Calculated properties

Q: What does DFT (LDA) give for perovskite CaTiO3 with 3 Hf for Ti in 8 formula units (one quasi-random cell, stress-free) (remark: not checked against measurements)?
A: The formation energy relative to 0.625 perovskite CaTiO₃ + 0.375 perovskite CaHfO₃ is 69.4 meV per formula unit.